r2SCAN+rVV10 gives tetrakis(tert-butoxo)hafnium adsorbed on a full inhibitor layer of acetylacetone (enol) (bound by Hacac + NH2* → C5H7O2* + NH3; 3.4 per nm²), less one molecule per cell, on amorphous Si3N4, surface groups: 4.3 NH2/nm² + 4.3 NH/nm² (slab cell with a surface area of 1.16 nm²) (remark: crowded by its periodic images; one patch of a glass that a learned potential made; the slab has a lower form) a shortest hafnium–oxygen distance, from the molecule to an inhibitor of 2.28 Å, an elevation of the precursor's Hf above the highest non-hydrogen atom of the undisturbed layer of 2.4 Å and an adsorbate net charge from Bader analysis of -0.02 e. r2SCAN+rVV10 predicts that HfCl4 adsorbed on a full inhibitor layer of acetic acid (bound by AcOH + OH* → C2H3O2* + H2O; 5.4 per nm²) on a-Al2O3 (7.2 OH/nm²) (slab cell with a surface area of 1.11 nm²) (remark: one patch of a glass that a learned potential made; the reference layer relaxed to a lower form; the slab has a lower form) has a shortest hafnium–oxygen distance, from the molecule to an inhibitor of 2.19 Å, an elevation of the precursor's Hf above the highest non-hydrogen atom of the undisturbed layer of 1.0 Å and an adsorbate net charge from Bader analysis of -0.09 e. r2SCAN+rVV10 gives HfCl4 adsorbed on a full inhibitor layer of acetylacetone (enol) (bound by Hacac + OH* → C5H7O2* + H2O; 4.1 per nm²) on amorphous MoO3 with 4.1 OH per nm² (a model of molybdenum's native oxide) (1.46 nm² cell) (remark: one patch of a glass that a learned potential made; the inhibitor has turned some surface atoms into loose molecules, and may etch) a shortest hafnium–oxygen distance, from the molecule to an inhibitor of 2.06 Å, an elevation of the precursor's Hf above the highest non-hydrogen atom of the undisturbed layer of 0.0 Å and an adsorbate net charge from Bader analysis of -0.15 e.